First-principles data

Crystal	Method	Result
PtS₂(0001) (P3̄m1) covered by InS(101) (Pnnm)	r2SCAN+rVV10 with HSE06 band edges	valence-band edge of InS above that of PtS₂ 0.0755 eV; conduction-band edge of InS above that of PtS₂ 0.763 eV
P21 HfZrO4(102) [ferroelectric hafnia (210)] on P2/c YTaO4(001), fit 2	r2SCAN+rVV10 with HSE06 band edges	valence-band edge of HfZrO₄ above that of YTaO₄ 0.736 eV; conduction-band edge of HfZrO₄ above that of YTaO₄ 0.824 eV